First-principles data

* TaMgLi$_{3}$O$_{5}$ in P-1: DFT-r2SCAN magnetization M 0.00 μ_B/atom